When SnSi5C2Ge4 in Cm is calculated with PBE, the volume per atom is 19 Å³ per atom.